Calculated properties

FeNi4Li4O9 (space group C2/m) by r2SCAN+U, harmonic -> minimum Γ-point optical phonon frequency using r2SCAN with a Hubbard U correction (imaginary modes negative) 129 cm-1, ω_max(Γ) (r2SCAN+U, no LO-TO splitting) 560 cm-1, lowest phonon frequency at cell-doubling wave vectors (r2SCAN+U, negative if imaginary) 66 cm-1, imaginary soft-mode frequency from r2SCAN with a Hubbard U correction (most negative value, 0 if none) 0 cm-1, maximum phonon frequency (r2SCAN+U) 602 cm-1, r²SCAN+U mean phonon frequency ⟨ω⟩ 358 cm-1
MgIn2SnP4 (space group I-42m) by r2SCAN+rVV10 -> calculated Kane parameter Ep for the transition across the lowest direct bandgap 11.90 eV, calculated absorption onset relative to the band gap 0.06 eV
PtCu7 (space group Fm-3m) by r2SCAN+rVV10 -> width of the spectral range with hyperbolic behavior 0.00 eV, C* 6, CIELAB lightness 87, a* -1, CIELAB b* 6, minimum ħω_p over polarizations 6.22 eV
Nb2Be2Al (space group Fdd2) by GGA-PBEsol -> ω_log 23.7 meV, λL (clean limit) 74 nm, ξ0 (clean limit) 504 nm, electron–phonon coupling constant times mean square phonon energy 428 meV²